compound, space group, functional, remark, largest atomic magnetic moment [Bohr magnetons], magnetization [T], FM stabilisation energy against the most favourable competing order [meV per magnetic atom]
gadolinium digermanate, P4_12_12, DFT (r2SCAN), the magnetic order is undecided, 6.85, 0.00, -2